Simulation summary

| crystal | symmetry | system | functional | remark | net unpaired spin inside the atomic Voronoi polyhedron [electrons] |
|---|---|---|---|---|---|
| HfO2 | Pca21 | Ta on Hf's site next to interstitial H, charge -3, spin 1/2, about C1 symmetry, nucleus: Ta with 1 H at 1.79 Å and 6 O at 2.11 to 2.35 Å, part of the defect and with the most spin | PBEsol on HSE06 geometries | the electron may be partly the host's own | 0.539 |
| 4H-SiC | P63mc | Sc on Si's site next to interstitial C, 4H polytype, charge 0, spin 1/2, on the quasi-cubic site of Si, about Cs symmetry, nucleus: Sc with 6 C at 2.09 to 2.61 Å, part of the defect, 2.34 Å from the atom with the most spin | r2SCAN on HSE06 geometries | - | 0.143 |